Calculated properties

| Compound | Symmetry | System | Functional | Result |
|---|---|---|---|---|
| C$_5$NbTa$_3$ | Cm | - | LDA | average DOS within approximately ±0.4 eV of the Fermi level 0.376 states/eV per atom |
| ZrTi3Se8 | - | Al substituting for Ti in a sheet, 1 in 9 | GGA-PBEsol | WF 5.57 eV |